PBE gives Mg3Hg2 [P4/mbm] a calculated electronic band gap of 0.00 eV. r2SCAN predicts that Tb4N2Se3 [C2/m] (remark: 4f moments left out) has a magnetic moment of 0.00 μB per atom. PBEsol predicts that Fe3Rh [Fm-3m] has an intrinsic (phonon-limited) resistivity along the easy transport direction at 300 K of 7.35 μΩ·cm, a mean current spin polarization ⟨P⟩ (e-ph scattering only) of 74 %, an unsigned mean current spin polarisation with phonon scattering alone of 74 % and a maximum spin polarization of the phonon-limited current over all directions of 74 %. r2SCAN+rVV10 predicts that ZrSb2S5 [C2/m, No. 12] has a magnetic moment of 0.00 μB per atom. PBEsol, for the best-conducting or the mean polarisation gives CaMg3B4 [P-6m2] (wavelength: 633, thickness: 10) a lowest plasmon energy ħω_p (highest-conductivity or averaged polarization) of 3.82 eV. r2SCAN gives Sr2PdC3 [P4/mmm, No. 123] an ω_max(Γ) without LO-TO splitting of 1652 cm⁻¹ and a min. optical phonon freq. of -62 cm⁻¹. r2SCAN with spin-orbit coupling predicts that BiInTe [R-3m, No. 166] has an electronic band gap (r2SCAN meta-GGA, SOC included) of 0.00 eV and a r2SCAN topological gap of 0.00 eV. PBEsol, for the best-conducting or the mean polarisation gives MgCu2-type BaPt2 (wavelength: 633, thickness: 10) (remark: above a zero of ε1 at 0.72 eV that is too damped to count) a lowest plasmon energy ħω_p (highest-conductivity or averaged polarization) of 11.08 eV.